Calculations on a Ga atom (bonded to 4 O; to 5 O without the defect; 3.00 Å from the defect) at interstitial H (charge -1; as a hydroxyl; nearest metals Ga at 2.4 Å, In at 2.7 Å, Ga at 2.8 Å, Ga at 3.0 Å and Ga at 3.0 Å) in a-InGaZnO (In:Ga:Zn = 3:2:1) with r²SCAN (remark: such values missed their lab check; a learned potential made the glass; metals trap two of the electrons, and in HSE06 such forms are almost never as stable as charge +1) yield a C_Q (e²qQ/h) of ⁷¹Ga of 23.4 MHz and a quadrupolar asymmetry parameter ηQ of 0.61.

Calculations on adsorbed Zn(C₂H₅)F on Pt(111) with detailed balance with unit sticking on optB88-vdW//rev-vdW-DF2 (remark: the same calculation in rev-vdW-DF2 missed its lab check on binding energies) yield a log10(k_des/s⁻¹) at 200 °C of 3.6, a log10(k_des/s⁻¹) at 300 °C of 5.7 and a log10(k_des/s⁻¹) at 400 °C of 7.2.

With r²SCAN, we obtain for a F dopant on an O site complexed with a Zr dopant on a La site in hexagonal La₂O₃ in #164 (net charge 0, on the oxygen lattice site with 6 O–La bonds of 2.73 Å) an atoms-in-molecules (AIM) charge of one oxygen atom 2.0 Å from the defect's center of -1.38 e, an atoms-in-molecules (AIM) charge of one oxygen atom 2.1 Å from the defect's center of -1.39 e, an atoms-in-molecules (AIM) charge of one oxygen atom 2.5 Å from the defect's center of -1.43 e, an atoms-in-molecules (AIM) charge of one lanthanum atom 3.0 Å from the defect's center of 2.10 e, a La Bader charge averaged over 2 atoms located 3.1 Å from the center of the defect of 2.09 e and an atoms-in-molecules (AIM) charge of one oxygen atom 3.3 Å from the defect's center of -1.37 e.

With r2SCAN+rVV10, we obtain for the polar Pca2₁ phase of HfO₂ with 6.25 cat.% Y and compensating vacancies on 1.56% of O sites ((001) layer under equibiaxial strain of +3%, one Hf₃₀Y₂O₆₃ special quasi-random cell, domain-wall-free switching through Pbcm with oxygen displaced across the cation layers) a saddle-point volume per cation site of 33.67 Å^3 and a computed bandgap (at the transition state) of 3.39 eV.

With r2SCAN-D4//ωB97X-D3(BJ), we obtain for the product complex of the gas-phase ligand exchange IrCl(CO)3 + AlI3 → IrI(CO)3 + AlClI2 (singlet) (remark: not checked against measurements) an enthalpy minus the summed enthalpies of the isolated reactants, all at 298 K of -112.6 kJ/mol.

With r²SCAN, we obtain for a Zn atom (bonded to 4 O at 1.93 to 2.11 Å) in a-InGaZnO (In:Ga:Zn = 5:1:6) (quenched sample no. 6, free of defects) (remark: such values missed their lab check; a learned potential made the glass) a ⁶⁷Zn C_Q of 29.4 MHz and a quadrupolar asymmetry parameter ηQ of 0.36.

With DD-r2SCAN, we obtain for a C dopant on a Si site complexed with a Ge vacancy defect in zincblende SiGe (ordered alloy, total magnetic moment 1 μB for q = -1 and 0 μB for q = -2) (remark: the same atoms are lower as another defect) a configuration-coordinate difference ΔQ between the q = -1 and q = -2 equilibrium geometries of 1.58 amu^½ Å and a maximum displacement of any atom between the q = -1 and q = -2 geometries of 0.21 Å.

Calculations on C on Si's site next to Pt on Si's site in diamond cubic Si in Fd-3m (net spin 0 μB at charge 0 and 1 μB at charge -1) with HISS (remark: such values missed their lab check) yield a FWHM at 0 K of the luminescence from electron capture by a centre of charge 0 of 0.12 eV and a full width at half maximum of the emission band at 0 K for hole capture at charge -1 of 0.12 eV.

Calculations on the Cu-Al compound CuAl₂ in #140 (C16 phase, pure shear stress on the (110) plane in the [001] direction) with r²SCAN (remark: this method missed its lab check; the structure may change to another form before the highest stress; in r2SCAN an instability sets in before the peak) yield a theoretical shear strength at the first true-stress peak of 9.05 GPa and a ratio of ideal shear strength to shear modulus of 0.234.

With HSE06, we obtain for a Ti dopant on a Ga site in beta-Ga₂O₃ in #12 (6-coordinate Ga site, mean Ga–O bond length 2.00 Å, spin-only moments 0 μB (charge +1) and 1 μB (charge 0)) (remark: the host also self-traps holes; such values missed their lab check) a full width at half maximum of the emission band at 0 K for hole capture at charge 0 of 0.58 eV.

Calculations on Ge on Ga's site in Ga7AlAs8 in F-43m (an ordered alloy, on the 4a site with 4 As neighbours at a mean 2.46 Å) with DD-RSH-CAM (remark: spin-orbit coupling matters here, and is left out; a less sure level; may be too deep; this method missed its lab check) yield a (1+/0) charge transition level above the VBM of 1.66 eV and a (1+/0) charge transition level below the CBM of 0.05 eV.

Calculations on a Ti dopant on a Hf site complexed with an O vacancy defect in zircon-type HfSiO₄ (charge -1, spin 1/2, about Cs symmetry, nucleus: Si with 3 O at 1.68 to 1.69 Å, 3.37 Å from the atom with the most spin) with HSE06 yield a net spin within the atom's Voronoi cell of -0.013 electrons, an integrated s spin density inside the atomic PAW sphere of -0.004 electrons and a p-orbital spin population in the atom's PAW sphere of -0.004 electrons.

Calculations on N on O's site next to Ti on In's site in bixbyite In2O3 in Ia-3 (charge +1, spin 1/2, on the In site with 6 O at a mean 2.19 Å, about C1 symmetry, nucleus: In with 5 O at 2.09 to 2.20 Å and 1 N at 2.50 Å, 2.5 Å from the atom with the most spin) with r2SCAN on HSE06 geometries (remark: this charge is never the stable one) yield a quadrupolar coupling constant CQ of ¹¹⁵In of -98.9 MHz and a net spin within the atom's Voronoi cell of 0.007 electrons.

With r²SCAN, we obtain for an Al dopant on a Si site complexed with an Al dopant on a Si site in alpha-quartz SiO₂ (lowest-energy structure taken separately for each charge) (remark: the supercell may bias an open shell's anisotropy; not checked against measurements) a lowest principal value of the elastic dipole tensor for q = -1, EF = E_VBM (positive = expansive) of 0.4 eV, a P2 (principal elastic dipole components ordered P1 ≤ P2 ≤ P3, positive = expansive), q = -1, EF = E_VBM of 4.7 eV and a maximum eigenvalue of the elastic dipole tensor Pij for q = -1 and EF = E_VBM (positive = expansive) of 7.2 eV.

Calculations on a Zn atom (bonded to 4 O; 2.97 Å from the defect) at an O vacancy holding two H (charge 0; as two H on metals; the missing O was bonded to 2 In and 2 Zn; nearest metals In at 2.0 Å, Zn at 2.1 Å, Zn at 2.2 Å, In at 2.9 Å and Ga at 3.1 Å) in a-InGaZnO (In:Ga:Zn = 1:1:4) with r²SCAN (remark: not checked against measurements; a learned potential made the glass; with the core hole its sign may differ) yield a Zn 1s XPS binding energy shift (initial-state approximation) referenced to the mean of all Zn sites in the defect-free film of -0.02 eV and a Zn 1s binding energy shift in the initial-state approximation, relative to the same atom without the defect of 0.05 eV.

Calculations on Sc on C's site in 4H-SiC in P63mc (4H polytype, hexagonal (h) C site, charge +3, 2 unpaired electrons, Sc relaxed off the site, like an interstitial beside a vacancy, no free-carrier scattering, averaged over directions) with HSE06 (partly with r2SCAN force constants) + T-matrix and Boltzmann transport (remark: the same calculation in r2SCAN missed its lab check on dopants that give free carriers; the defect's scattering is probably a little low; leaves out scattering by the defect's spin or reorientation; from a small supercell, whose images affect the defect strongly) yield a defect density required to reduce the lattice thermal conductivity by 10% at 300 K of 1.3e+18 cm⁻³ and a defect density required to reduce the lattice thermal conductivity by 50% at 300 K of 2.7e+19 cm⁻³.

Calculations on free-standing 2H-MoS₂ monolayer with Zr at the S site with HSE06 (remark: such values missed their lab check) yield a (1+/0) charge transition level above the VBM of 0.34 eV, a (1+/0) charge transition level below the CBM of 1.88 eV, a charge-state transition energy E(+1/0) on the absolute vacuum scale of -6.04 eV, a (0/1−) charge transition level above the VBM of 2.48 eV, a (0/1−) charge transition level below the CBM of -0.26 eV and a charge-state transition energy E(0/-1) on the absolute vacuum scale of -3.89 eV.

Calculations on Li substituted at the Nb position in non-crystalline NbN (averaged over the different sites) with r²SCAN (remark: a learned potential made the glass) yield a net atomic charge of Li from Bader analysis of 0.88 e, a Bader atomic volume of Li of 3.0 Å^3, a Li magmom of 0 Bohr magnetons and a distance from Li to its nearest neighbor of 2.08 Å.

Calculations on V_O near the interface of HfO₂/SiO₂ on Si₀.₇₅Ge₀.₂₅(001) pseudomorphically strained to Si (0.3 Å into the Si0.75Ge0.25 from interface 1, the upper (001) face of Si0.75Ge0.25 against SiO2, total charge 0, reaction: Si-Si + H2S → Si-SH + H-Si) with HSE06 (remark: one path at one site in one model; an end point may not be fully relaxed; not checked against measurements) yield an energy change from the isolated neutral site and gaseous H₂S to the initial state of -0.72 eV.

Calculations on the reaction MoO2Cl2(g) + 5 SiH2I2(g) → MoSi2(s) + SiCl2(g) + 2 SiO(g) + 5/2 H2(g) + 5 HI(g) + 5 I(g) with optB88-vdW//rev-vdW-DF2 (remark: this method missed its lab check, putting depositions too far uphill) yield a reaction energy without zero-point or thermal corrections of 13.89 eV, a Gibbs free energy of reaction at 200 °C and 1 bar partial pressure of each gas of 8.37 eV, a Gibbs free energy of reaction at 300 °C and 1 bar partial pressure of each gas of 7.30 eV and a Gibbs free energy of reaction at 400 °C and 1 bar partial pressure of each gas of 6.23 eV.

With RPBE on rescaled PBEsol geometries, we obtain for the step along [010] on the (100) surface of Cu in Fm-3m (unreconstructed, one layer high) (remark: not checked against measurements; not resolved from the numerical error) a step interaction parameter A (E_int/L = A/w² for step length L and terrace width w) of 138 meV Å.

Calculations on the gas-phase product complex Pt(CH₃CH(CH₃)O)F₅·HF from the protonolysis PtF₆ + CH₃CH(CH₃)OH (spin multiplicity 3) with ωB97X-D3(BJ) yield a platinum–fluorine distance for the bond that the reaction cleaves of 3.76 Å, a Mayer bond order (MBO) of the Pt–F bond cleaved during the reaction of 0.03, a hydrogen–oxygen distance for the bond that the reaction cleaves of 2.94 Å, a Mayer bond order (MBO) of the H–O bond cleaved during the reaction of 0.00, a d(Pt–O) for the bond formed by the reaction of 2.01 Å and a MBO of the Pt–O bond that forms in the reaction of 0.58.

With r²SCAN, we obtain for P trapped at a vacancy of Ni in Ni3Si in Pm-3m (P next to 11 Ni and 1 Si, one Si atom moved from its own site to a site of Ni, including the vacancy's formation, P taken from PH3 with release of H2, removed Ni referred to the pure element) (remark: not checked against measurements) a dissolution energy neglecting zero-point vibrations of 0.42 eV and a zero-point-corrected energy of solution ΔE_sol of 0.22 eV.

Calculations on a Ga atom (bonded to 4 O; 3.73 Å from the defect) at an O vacancy with one H 2.0 Å away (charge -1; as H on metal; the missing O was bonded to 3 Ga; the metals nearest to the vacant site are Ga at 1.2 Å, Ga at 1.5 Å, Ga at 2.9 Å, Ga at 3.3 Å and Ga at 3.5 Å) in amorphous Ga-Zn oxide (Ga:Zn = 5:1) with LAK on r2SCAN geometries (remark: such values missed their lab check; a learned potential made the glass; metals trap two of the electrons; includes a lasting rearrangement of the glass; the sign means little, as η is near 1) yield a C_Q (e²qQ/h) of ⁷¹Ga of -8.2 MHz.

Calculations on a C dopant on an O site complexed with a S dopant on an O site in monoclinic HfO₂ in #14 (charge -1, spin 1/2, on the O site with 4 Hf at a mean 2.20 Å and the O site with 3 Hf at a mean 2.08 Å, about C1 symmetry, nucleus: O with 4 Hf at 2.12 to 2.31 Å, 2.76 Å from the atom with the most spin) with PBEsol on HSE06 geometries (remark: this charge is never the stable one) yield an isotropic hyperfine parameter a for ¹⁷O of -4.71 MHz, an anisotropic ¹⁷O hyperfine coupling constant b (A∥ = a + 2b) of -2.18 MHz, an electric quadrupole interaction constant eQV_zz/h of O-17 of -0.89 MHz and a net spin within the atom's Voronoi cell of 0.013 electrons.

With PBEsol ΔSCF on r2SCAN+rVV10 geometries, we obtain for a Ru atom (bonded to 4 C, and to 2 Si and 2 Ti of the surface) of intact adsorbed RuCp2 on bare C54-phase TiSi₂(001) (coverage 0.64 × 10¹⁴ cm⁻²) (remark: its lab check passed, but had no case like this; the thin slab distorts; the surface is metastable, as it has a lower form; partly dissociated, with a bond stretched by over 18%; its calibration, in a metal, may not carry over; a bond of the surface opens; less sure for a transition metal in a compound) a Ru 3d5/2 core-level binding energy relative to EF (calibrated against one experimental peak) of 279.20 eV.

Calculations on gaseous SiH2FBr (name: bromofluorosilane) with binary-encounter-Bethe (BEB) theory on G0W0 levels//ωB97X-D3(BJ) (remark: not checked against measurements) yield a total cross section for ionization by electron impact at 12 eV of 0.137 Å², a total cross section for ionization by electron impact at 15 eV of 1.12 Å², a total cross section for ionization by electron impact at 20 eV of 3.05 Å², a total cross section for ionization by electron impact at 30 eV of 5.87 Å², a total cross section for ionization by electron impact at 50 eV of 8.08 Å² and a total cross section for ionization by electron impact at 70 eV of 8.53 Å².

Calculations on the reaction CHCC* → CCC* + H* on Si-terminated Mo5Si3(110) with r2SCAN+rVV10//rev-vdW-DF2 (remark: not checked against measurements) yield a surface reaction energy ΔE, each adsorbate in its own cell of -0.18 eV.

Calculations on CH group replacing one Se atom in a suspended 1T-SnSe₂ monolayer with HSE06 (remark: not checked against measurements) yield a formation energy when neutral (from graphite, H2 gas and solid Se) of 3.45 eV.

With PBE0-D3(BJ)/SMD//B3LYP-D4, we obtain for neutral hydrolysis in water of the Sn–O bond in the Sn silicate cluster model SnF₃–OSi(OH)₃ (+3 explicit H2O, pure H2O, hydrolysis) (remark: this method missed its lab check; includes the metal's uptake of water; the metal may hold too few waters; forms with a further bridge, which can be much lower, were left out) a complexation free energy at 25 °C (reactant complex minus separated reactants) of -122.8 kJ/mol, a transition-state Gibbs energy with respect to the separated reactants (Sn–O scission, 25 °C) of -50.4 kJ/mol and a G(product complex) − G(separated reactants) at 25 °C of -103.0 kJ/mol.

Calculations on a Zr atom (bonded to 4 Cl, and to N of the surface) of intact adsorbed ZrCl4 on amorphous Si₃N₄ surface with F and NH densities of 4.3 and 4.3 nm⁻², respectively (coverage 0.86 × 10¹⁴ cm⁻²) with r2SCAN on r2SCAN+rVV10 geometries (remark: one small patch, and a learned potential made the glass; the surface is metastable, as it has a lower form) yield an initial-state Bader charge of Zr (no core hole) of 2.38 e, a Bader atomic charge q(Zr) in the core-hole final state, hole charge counted of 2.30 e and a core-hole-induced increase in the adsorbate's Bader electron count (overestimates CT) of 0.18.

Calculations on a single Ru adatom at a close-packed step of Ni(100) with transition-state theory on r2SCAN+rVV10 with RPBE's prefactor (remark: this method missed its lab check on barriers; the adatom is metastable, as it's lower once it enters or rearranges the surface; the prefactor is assumed, and may be tenfold off) yield a push-out rate per path for descending the step at 25 °C of 1.0 s⁻¹, a push-out rate per path for descending the step at 100 °C of 320 s⁻¹, a push-out rate per path for descending the step at 250 °C of 230000 s⁻¹ and a push-out rate per path for descending the step at 400 °C of 8.8e+06 s⁻¹.